Computed values

compound	system	method	remark	result
interstitial O atom in the vicinity of the a-HfO2/a-In3GaZn2O8 interface	1.8 Å into the amorphous In3GaZn2O8 from interface 1, bonded to 1 Hf + 1 In + 1 O at charge +2, bonded to 2 Hf + 1 Zn at charge -2	HSE06	one site in one model; one charge is only metastable; the glass itself may hold the carrier; its depth differs with its charge; this method missed its lab check	thermodynamic charge-state transition energy (+2/+1) measured from the valence band top of amorphous In3GaZn2O8 -0.46 eV; (+2/+1) charge transition level below the CBM of amorphous In3GaZn2O8 2.73 eV; thermodynamic charge-state transition energy (+2/+1) measured from the valence band top of amorphous HfO2 -0.12 eV; (+2/+1) charge transition level below the CBM of amorphous HfO2 5.67 eV
an O vacancy near the interface of amorphous Al2O3 on amorphous In3GaZn2O8	3.3 Å into the amorphous Al2O3 from interface 1, at a site bonded to 4 Al	r2SCAN	one site in one model; one charge is only metastable; not converged with the cell's size; a lower structure may be missing; the same calculation in HSE06 missed its lab check	thermodynamic charge-state transition energy (+2/0) measured from the valence band top of amorphous In3GaZn2O8 2.95 eV